{"compound": "monoclinic gallium sesquioxide", "system": "gold at the gallium position (Au_{Ga}), octahedral Ga site, charge +2, no free-carrier scattering, 1e20 defects/cm³", "method": "r2SCAN + T-matrix and Boltzmann transport", "remark": "this method missed its lab check on dopants that give free carriers", "mean phonon-defect scattering rate from the mass change alone (1.5 THz) [ns⁻¹]": 2.2, "mean phonon-defect scattering rate from the mass change alone (2 THz) [ns⁻¹]": 13, "mean phonon-defect scattering rate from the mass change alone (3 THz) [ns⁻¹]": 95, "mean phonon-defect scattering rate from the mass change alone (4 THz) [ns⁻¹]": 53, "mean phonon-defect scattering rate from the mass change alone (6 THz) [ns⁻¹]": 28}
{"compound": "the reaction CH* → C* + H* on W(110)", "method": "optB88-vdW//rev-vdW-DF2", "remark": "the same calculation in rev-vdW-DF2 missed its lab check", "activation barrier from the adsorbed reactant [eV]": 1.33}
{"compound": "CoSi2", "space_group": "Fm-3m", "system": "fluorite-type structure, in tension along [100], other stresses relaxed", "method": "DFT (r2SCAN)", "remark": "run without spin, though a magnetic state lies lower at the highest stress; past the first instability in r2SCAN", "volume change (at 30% tensile strain) [%]": 10.7, "volume change (at 32.5% tensile strain) [%]": 12.2, "volume change (at 35% tensile strain) [%]": 13.5, "volume change (at 37.5% tensile strain) [%]": 15.0, "volume change (at 40% tensile strain) [%]": 16.4, "volume change (at 42.5% tensile strain) [%]": 17.9}
{"compound": "the aqueous cleavage of the Hf-O bond of Hf(OH)3-OAl(OH)2(H2O) (a cluster model of doped or mixed HfO2) by OH⁻", "system": "3 further explicit waters, etchant at 1 mol/L, hydrolysis", "method": "PBE0-D3(BJ)/SMD//B3LYP-D4", "remark": "this method missed its lab check; the change with temperature is unreliable; the metal has fewer neighbors than in many solids, so may react far more easily than its film; the metal may hold too few waters; ωB97M-V's barriers on metals are below measured ones; forms with a further bridge, which can be much lower, were left out", "log10 of the Eyring rate per bond in s⁻¹ (80 °C, 1 mol/L of etchant)": 7.0}
{"compound": "reaction WF5(OH)(g) + e⁻ → WF4(OH)⁻(g) + F(g)", "method": "ωB97M-V//ωB97X-D3(BJ)", "remark": "not checked against measurements; a ground state's spin is unsure", "thermochemical threshold energy at 0 K [eV]": 2.74}
{"compound": "β-Si3N4(0001) surface bearing 6.0 OH and 6.0 NH per nm², with adsorbed NH3", "system": "coverage 0.67 per nm², intact", "method": "r2SCAN+rVV10", "remark": "not checked against measurements; the surface is metastable, as it has a lower form", "adsorption energy (negative if bound) [eV]": -0.67}
{"compound": "formation of surface-bound C6H6 and O from adsorbed cyclo[CH(O)CHCHCHCHCH] on Ru(0001)", "method": "RPBE//rev-vdW-DF2", "activation barrier from the adsorbed reactant [eV]": 0.54}
{"compound": "the gas-phase dissociation SeHPh → SeH + Ph", "method": "PBE0-D3(BJ)//ωB97X-D3(BJ)", "remark": "not checked against measurements", "bond dissociation energy at 0 K [eV]": 3.15}
{"compound": "T-phase (P42/nmc) ZrO2 (001) film with 7 layers of metal ions and vacuum on both sides", "system": "indexed on a 3.6 × 3.6 × 5.2 Å cell, bare", "method": "one-shot HSE06 on r2SCAN+rVV10 orbitals and geometries", "remark": "not checked against measurements; the k-mesh can miss a band edge", "ionisation energy (mean of both faces) [eV]": 8.37, "electron affinity (mean of both faces) [eV]": 3.25, "calculated band gap (counting any surface states) [eV]": 5.12}
{"compound": "wurtzite Al0.83Sc0.17N with La on 2.08% of the cation sites", "system": "stress-free, one quasi-random Al39Sc8LaN48 cell", "method": "DFT-PBEsol", "longitudinal sound speed along c at open circuit [km/s]": 9.25}
{"compound": "methylated a-SiO2 (SiOCH model) with 2.8 Si-CH3 and 1.4 OH per nm²", "system": "inhibitor layer of 1,2,4-triazole (bound by triazole + OH* → C2H2N3* + H2O), 1.45 nm² cell", "method": "optB88-vdW//r2SCAN+rVV10", "remark": "r2SCAN+rVV10 missed its lab check on layers' densities and losses; another form might fill its gaps; one patch of a glass that a learned potential made; the slab may have a lower form; this layer may not form", "reaction energy per added molecule (from 0 to 0.7 per nm²) [eV]": 0.26, "reaction energy per added molecule (from 0.7 to 1.4 per nm²) [eV]": 1.51}
{"compound": "InGaZnO4 with an amorphous structure", "system": "Ga atom (with a share of the trapped electrons; neighbours O at 1.93, 1.94, 2.07 and 2.31 Å; nearest metal Ga at 2.49 Å; 4.91 Å from the defect) at an O vacancy holding one H (charge -1; as H on metal; the missing O was bonded to 2 Ga and 1 Zn; nearest metals Ga at 1.9 Å, Zn at 2.1 Å, Ga at 2.7 Å, Ga at 3.1 Å and Zn at 3.4 Å)", "method": "DFT (r2SCAN)", "remark": "such values missed their lab check; a learned potential made the glass; it may ionize in a larger cell; metals trap two of the electrons, and in HSE06 such forms are almost never as stable as charge +1; the sign means little, as η is near 1", "quadrupole coupling C_Q of ⁷¹Ga [MHz]": 16.6, "field-gradient asymmetry η": 0.94}
{"compound": "monoclinic P21/c Hf0.5Zr0.5O2 with 3.12% Si substitution on the cation sublattice and 3.12% uncompensated vacancies on the O sublattice", "system": "stress-free, one quasi-random Zr16Hf15SiO62 cell", "method": "DFT-PBEsol", "remark": "not checked against measurements", "mean static permittivity (at fixed strain)": 20.5, "mean optical permittivity": 5.68, "lowest principal static permittivity (at fixed strain)": 15.7, "middle principal static permittivity (at fixed strain)": 21.6, "highest principal static permittivity (at fixed strain)": 24.2}
{"compound": "isolated neutral Te–Cs diatomic system", "system": "lowest electronic state found, relative to the separate atoms", "method": "scalar-relativistic PBE0", "remark": "not checked against measurements", "interaction energy (0.35 Å apart) [eV]": 10175.5, "interaction energy (0.4 Å apart) [eV]": 7120.2, "interaction energy (0.45 Å apart) [eV]": 5107.9, "interaction energy (0.5 Å apart) [eV]": 3763.1, "interaction energy (0.6 Å apart) [eV]": 2089.7, "interaction energy (0.7 Å apart) [eV]": 1256.3}
{"compound": "surface reaction cyclo[CH2CH2CH2CH2CH]* → cyclo[CH2CH2CH2CHCH]* + H* on a C54-TiSi2(111) surface terminated by Si", "method": "harmonic transition-state theory on optB88-vdW//rev-vdW-DF2", "remark": "the same calculation in rev-vdW-DF2 missed its lab check on barriers", "log10 of the forward rate constant in s⁻¹ (200 °C)": 1.7, "log10 of the forward rate constant in s⁻¹ (300 °C)": 3.7, "log10 of the forward rate constant in s⁻¹ (400 °C)": 5.1, "log10 of the backward rate constant in s⁻¹ (300 °C, per site at unit coverages)": 6.8}
{"compound": "amorphous oxide with a metal composition of In:Ga:Zn = 4:2:3", "system": "Ga atom (bonded to 4 O; 3.03 Å from the defect) at an O vacancy holding two H (charge 0; as two H on metals; the missing O was bonded to 3 In; nearest metals In at 2.0 Å, In at 2.2 Å, In at 2.3 Å, Ga at 3.0 Å and Zn at 3.1 Å)", "method": "DFT (r2SCAN)", "remark": "such values missed their lab check; a learned potential made the glass", "quadrupole coupling C_Q of ⁷¹Ga [MHz]": 8.1, "field-gradient asymmetry η": 0.67}
{"compound": "Si (elemental silicon)", "system": "pair made of chromium at an interstitial site and substitutional boron (Cr_{i}–B_{Si}), charge +1, spin 2, about Cs symmetry, nucleus: Si with 4 Si at 2.35 to 2.46 Å and 1 Cr at 2.47 Å, 2.47 Å from the atom with the most spin, mean of 2 alike", "method": "DD-PBE0 on HSE06 geometries", "remark": "the isotropic part lacks core polarization", "isotropic ²⁹Si hyperfine coupling a [MHz]": 8.03, "axial ²⁹Si hyperfine coupling b (A∥ = a + 2b) [MHz]": -1.77}
{"compound": "O-deficient, Tm-doped monoclinic ZrO2 (P21/c), 12.5% of cation sites holding Tm and 3.12% of O sites empty for charge neutrality", "system": "stress-free, one quasi-random Zr28Tm4O62 cell", "method": "r2SCAN+rVV10", "mean static permittivity (at fixed strain)": 18.6, "lowest principal static permittivity (at fixed strain)": 16.2, "middle principal static permittivity (at fixed strain)": 18.8, "highest principal static permittivity (at fixed strain)": 20.7}
{"compound": "a 5-layer stack of WSe2 in AbA BcB CaC AcA CbC stacking", "system": "sites lettered from the bottom, anions in capitals", "method": "rev-vdW-DF2 with spin-orbit coupling", "remark": "not checked against measurements", "conduction band minimum relative to the vacuum above (at 0.56 of the way from Γ to K) [eV]": -4.193, "share of the conduction band minimum on layer 1 from the bottom [%]": 30, "share of the conduction band minimum on layer 2 from the bottom [%]": 40, "share of the conduction band minimum on layer 3 from the bottom [%]": 24, "share of the conduction band minimum on layer 4 from the bottom [%]": 6, "share of the conduction band minimum on layer 5 from the bottom [%]": 1}
{"compound": "gas-phase reaction Zr(N(CH3)2)3Cp → Zr(N(CH3)2)3 + Cp", "method": "optB88-vdW//PBE0-D3(BJ)", "remark": "not checked against measurements", "reaction enthalpy at 298 K [kJ/mol]": 383.1}
{"compound": "decomposition of adsorbed SiCl to Cl and Si adatoms over silicon-terminated IrSi(011) (lattice constants ordered b < a < c)", "method": "optB88-vdW//rev-vdW-DF2", "remark": "not checked against measurements", "reaction energy (each species adsorbed separately) [eV]": -0.20}
{"compound": "fluorinated α-Al2O3(0001) with 15.3 F/nm²", "system": "ligand transfer F* + CCl4 → Cl* + CFCl3, which hands Cl to a top Al atom (originally bonded to 3 O and 3 F), 1.37 nm² cell", "method": "HSE06-D3(BJ)//r2SCAN+rVV10", "remark": "not checked against measurements", "adsorption energy before reaction (negative if bound) [eV]": -0.38, "reaction energy (from the separated reactants to the separated products, in the surface's lowest form found) [eV]": 0.77}
{"compound": "orthorhombic NiSi (nickel monosilicide)", "space_group": "#62", "experiment": "formation enthalpy = -21.41 kcal/mol (298 K)", "method": "optB86b-vdW on r2SCAN geometries", "energy of formation [eV per atom]": -0.49}
{"compound": "freestanding (0001)-oriented film of wurtzite GaN (P63mc, 6 cation layers thick)", "system": "2×2 cell, with 3 × (Cl⁻ added on the positive face and H⁺ added on the negative face) per 35 Å² cell", "method": "one-shot HSE06 on r2SCAN+rVV10 orbitals and geometries", "remark": "this method missed its lab check; sensitive to the arrangement of H; the k-mesh can miss a band edge", "ionisation energy (from the bulk band edge, polarization's positive face) [eV]": 8.52, "ionisation energy (from the bulk band edge, polarization's negative face) [eV]": 4.82}